Calculated properties

Formula; System; Functional; Remark; Result
the reaction SiH4* → SiH3* + H* on Mo(110) precovered with 10.7 Si per nm²; 1.12 nm² cell; harmonic transition-state theory on RPBE//rev-vdW-DF2; -; "log₁₀(k_−1/s⁻¹), reverse step, per site with θ = 1 for each reacting adsorbate, T = 300 °C 2.0; base-10 logarithm of the reactive sticking coefficient at 300 °C -5.9"
the reaction Ta(NH)I5* + H* → Ta(NH)I4* + HI* on N-terminated ε-TaN(10-11); -; harmonic transition-state theory on optB88-vdW//rev-vdW-DF2; "the same calculation in rev-vdW-DF2 missed its lab check on barriers; the barrier may be far too high, as the path may not begin at the reactant's lowest pose; probably too high; only an estimate, as no saddle converged"; log₁₀(k_−1/s⁻¹), reverse step, per site with θ = 1 for each reacting adsorbate, T = 300 °C -16.3
surface reaction SiI3OC(CH3)(CHC(CH3)(O))(ads) → SiI2OC(CH3)(CHC(CH3)(O))(ads) + I(ads) on IrSi(011) with Si termination (b < a < c setting); -; harmonic transition-state theory on rev-vdW-DF2; "this method missed its lab check on barriers; the barrier may be too low, as DFT didn't follow the whole path"; "log₁₀(k_−1/s⁻¹), reverse step, per site with θ = 1 for each reacting adsorbate, T = 300 °C -5.5; base-10 logarithm of the reactive sticking coefficient at 300 °C 0.0"
the reaction AlH2I* → AlH2* + I* on Al/Rh-terminated RhAl(110); -; harmonic transition-state theory on RPBE//rev-vdW-DF2; "the barrier may be far too high, as the path may not begin at the reactant's lowest pose; the saddle is mainly another motion than the bond's breaking"; "log₁₀(k_−1/s⁻¹), reverse step, per site with θ = 1 for each reacting adsorbate, T = 300 °C 6.7; base-10 logarithm of the reactive sticking coefficient at 300 °C 0.0"
reaction RuCp2* → Ru(cyclo[CCHCHCHCH])(Cp)* + H* on Ru(10-11); -; harmonic transition-state theory on RPBE//rev-vdW-DF2; -; "log₁₀(k_−1/s⁻¹), reverse step, per site with θ = 1 for each reacting adsorbate, T = 300 °C -10.7; base-10 logarithm of the reactive sticking coefficient at 300 °C -9.4"
reaction Cu(dmap)2* → Cu(CH3N(CH3)CH2CH(CH2)O)(dmap)* + H* on Al-terminated θ-CuAl2(001); dmap: 1-dimethylamino-2-propoxide; harmonic transition-state theory on optB88-vdW//rev-vdW-DF2; "the same calculation in rev-vdW-DF2 missed its lab check on barriers; a bond is so stretched that an adsorbate may be little more than its pieces"; log₁₀(k_−1/s⁻¹), reverse step, per site with θ = 1 for each reacting adsorbate, T = 300 °C 2.5
the reaction SiH2F2* → SiH2F* + F* on Si-terminated hexagonal MoSi2(10-11); -; harmonic transition-state theory on optB88-vdW//rev-vdW-DF2; "the same calculation in rev-vdW-DF2 missed its lab check on barriers; the surface itself rearranges; a pose with a barely broken bond is lower"; log₁₀(k_−1/s⁻¹), reverse step, per site with θ = 1 for each reacting adsorbate, T = 300 °C 3.5
fragmentation of adsorbed Ta(C2H4)Cl4 into TaCl4 and C2H4 adspecies on Al-terminated Al3Ta(110); -; harmonic transition-state theory on RPBE//rev-vdW-DF2; the program warned about an electronic state; log₁₀(k_−1/s⁻¹), reverse step, per site with θ = 1 for each reacting adsorbate, T = 300 °C 2.4
elementary step O3* → O2* + O* on Cl-covered Rh(111) with 4.0 preadsorbed Cl atoms per nm²; slab area 1.01 × 10⁻¹⁴ cm² per cell; harmonic transition-state theory on RPBE//rev-vdW-DF2; "a stray imaginary mode, so a lower structure may lie near; no saddle was found on the path"; "log₁₀(k_−1/s⁻¹), reverse step, per site with θ = 1 for each reacting adsorbate, T = 300 °C -5.5; base-10 logarithm of the reaction probability per incident gas molecule at 300 °C, if not blocked by the layer 0.0"
surface reaction Al(CH3)2F_ads → Al(CH3)2_ads + F_ads on single-crystal W(110); -; harmonic transition-state theory on RPBE//rev-vdW-DF2; -; "log₁₀(k_−1/s⁻¹), reverse step, per site with θ = 1 for each reacting adsorbate, T = 300 °C 11.5; base-10 logarithm of the reactive sticking coefficient at 300 °C -2.0"
cyclo[CH(SiI3)CHCHCHCH]* ⟶ cyclo[CH(SiI2)CHCHCHCH]* + I* on TaSi2(10-12) with Si termination; -; harmonic transition-state theory on RPBE//rev-vdW-DF2; the surface itself rearranges; log₁₀(k_−1/s⁻¹), reverse step, per site with θ = 1 for each reacting adsorbate, T = 300 °C -5.0
reaction SiH3Cl* → SiH3* + Cl* on Si-terminated C54-TiSi2(111) precovered with 10.3 Cl per nm²; slab area 1.36 × 10⁻¹⁴ cm² per cell; harmonic transition-state theory on RPBE//rev-vdW-DF2; "the surface itself rearranges; the layer rearranges into a lower form than its reference; the layer has a lower arrangement that the search missed; the barrier may be too high, as the path starts above the reactants' lowest state; counts from the reactant's rearranged layer; the top may be too high, as its layer is in a higher form than the reactant's; may include a further rebuilding of the surface"; log₁₀(k_−1/s⁻¹), reverse step, per site with θ = 1 for each reacting adsorbate, T = 300 °C -1.7
reaction H2O* + O* → 2 OH* on Si-terminated tetragonal WSi2(112); -; harmonic transition-state theory on optB88-vdW//rev-vdW-DF2; "the same calculation in rev-vdW-DF2 missed its lab check on barriers; the surface itself rearranges"; log₁₀(k_−1/s⁻¹), reverse step, per site with θ = 1 for each reacting adsorbate, T = 300 °C 0.8
elementary step AlClI3* → AlClI2* + I* on the Al-terminated (110) surface of γ-TiAl; -; harmonic transition-state theory on rev-vdW-DF2; "this method missed its lab check on barriers; only an estimate, as no saddle converged"; log₁₀(k_−1/s⁻¹), reverse step, per site with θ = 1 for each reacting adsorbate, T = 300 °C 6.6
reaction MoH(NH3)Cp2* → MoHCp2* + NH3* on Mo/N-terminated β-Mo2N(001); -; harmonic transition-state theory on rev-vdW-DF2; "this method missed its lab check on barriers; the program warned about an electronic state"; log₁₀(k_−1/s⁻¹), reverse step, per site with θ = 1 for each reacting adsorbate, T = 300 °C 3.2
reaction CH2CH* → CH2* + CH* on Si-terminated PtSi(011) (axes b < a < c); -; harmonic transition-state theory on r²SCAN+rVV10//rev-vdW-DF2; "the same calculation in rev-vdW-DF2 missed its lab check on barriers; the surface itself rearranges"; log₁₀(k_−1/s⁻¹), reverse step, per site with θ = 1 for each reacting adsorbate, T = 300 °C 4.9
dissociation of adsorbed SiH2Cl2 into adsorbed SiHCl2 and H on Ni/Si-terminated NiSi(111) at a preadsorbed Si coverage of 2.6 nm⁻²; slab area 1.16 × 10⁻¹⁴ cm² per cell; harmonic transition-state theory on RPBE//rev-vdW-DF2; -; "log₁₀(k_−1/s⁻¹), reverse step, per site with θ = 1 for each reacting adsorbate, T = 300 °C 1.6; base-10 logarithm of the reactive sticking coefficient at 300 °C -10.4"
the reaction Zn(C2H5)2F* → Zn(C2H5)F* + C2H5* on Ir(111); -; harmonic transition-state theory on rev-vdW-DF2; "this method missed its lab check on barriers; no saddle, as the path falls straight to the products; a reactant or product has no intact minimum"; log₁₀(k_−1/s⁻¹), reverse step, per site with θ = 1 for each reacting adsorbate, T = 300 °C -1.2
surface reaction SiI2(CH3)2_ads → SiI(CH3)2_ads + I_ads on single-crystal Cu(111); -; harmonic transition-state theory on rev-vdW-DF2; "this method missed its lab check on barriers; an adsorbate has partly split"; log₁₀(k_−1/s⁻¹), reverse step, per site with θ = 1 for each reacting adsorbate, T = 300 °C -2.7
loss of one H atom from adsorbed CH3C(CH2)N to the Co/Si-terminated CoSi(100) surface, leaving CH3C(CH)N* and H*; -; harmonic transition-state theory on r²SCAN+rVV10//rev-vdW-DF2; "the same calculation in rev-vdW-DF2 missed its lab check on barriers; the slab's lower magnetic state isn't used"; log₁₀(k_−1/s⁻¹), reverse step, per site with θ = 1 for each reacting adsorbate, T = 300 °C 9.0
the reaction SiCl* + H* → HCl* + Si* on Ni-terminated δ-Ni2Si(100) (axes b < a < c); -; harmonic transition-state theory on optB88-vdW//rev-vdW-DF2; "the same calculation in rev-vdW-DF2 missed its lab check on barriers; the surface itself rearranges"; log₁₀(k_−1/s⁻¹), reverse step, per site with θ = 1 for each reacting adsorbate, T = 300 °C 9.1
Ir(CH2CHCH2)2(a) → Ir(CH2CHCH2)(a) + CH2CHCH2(a), IrAl(110), Al/Ir termination; -; harmonic transition-state theory on r²SCAN+rVV10//rev-vdW-DF2; "the same calculation in rev-vdW-DF2 missed its lab check on barriers; no saddle, and the path may rise further"; log₁₀(k_−1/s⁻¹), reverse step, per site with θ = 1 for each reacting adsorbate, T = 300 °C 6.1
the reaction CNH* → NH* + C* on Al/Sc-terminated Al3Sc(111); -; harmonic transition-state theory on optB88-vdW//rev-vdW-DF2; "the same calculation in rev-vdW-DF2 missed its lab check on barriers; an adsorbed atom has sunk below the surface"; log₁₀(k_−1/s⁻¹), reverse step, per site with θ = 1 for each reacting adsorbate, T = 300 °C -5.3
RuO(OH)* ⟶ RuO2* + H* dissociation on the mixed Ru/Si-terminated (110) facet of RuSi (CsCl type); -; harmonic transition-state theory on r²SCAN+rVV10//rev-vdW-DF2; "the same calculation in rev-vdW-DF2 missed its lab check on barriers; the surface itself rearranges"; log₁₀(k_−1/s⁻¹), reverse step, per site with θ = 1 for each reacting adsorbate, T = 300 °C 1.3
reaction TiCpCl2* + AlH(CH3)2Cl* → TiHCpCl2* + Al(CH3)2Cl* on Al-terminated Al3Ti(110); -; harmonic transition-state theory on RPBE//rev-vdW-DF2; "an adsorbate has partly split; a much lower path may exist"; log₁₀(k_−1/s⁻¹), reverse step, per site with θ = 1 for each reacting adsorbate, T = 300 °C 2.2
loss of one B atom from adsorbed BBB to the Al/Co-terminated CoAl(110) surface, leaving B2* and B*; -; harmonic transition-state theory on optB88-vdW//rev-vdW-DF2; "the same calculation in rev-vdW-DF2 missed its lab check on barriers; the surface itself rearranges; the saddle has no imaginary mode on a rigid slab"; log₁₀(k_−1/s⁻¹), reverse step, per site with θ = 1 for each reacting adsorbate, T = 300 °C 8.2
the reaction cyclo[CH(SiI3)CHCHCHCH]* → (Cp)* + SiI3* on Si-terminated CoSi2(111); -; harmonic transition-state theory on RPBE//rev-vdW-DF2; -; "log₁₀(k_−1/s⁻¹), reverse step, per site with θ = 1 for each reacting adsorbate, T = 300 °C -1.8; base-10 logarithm of the reactive sticking coefficient at 300 °C -20.3"
Nb(CH3)* dissociation to Nb* + CH3* over Si-terminated NbSi2(10-12); -; harmonic transition-state theory on r²SCAN+rVV10//rev-vdW-DF2; "the same calculation in rev-vdW-DF2 missed its lab check on barriers; the surface itself rearranges; the saddle has no imaginary mode on a rigid slab; an earlier saddle may be higher; the saddle is mainly another motion than the bond's breaking"; log₁₀(k_−1/s⁻¹), reverse step, per site with θ = 1 for each reacting adsorbate, T = 300 °C 4.6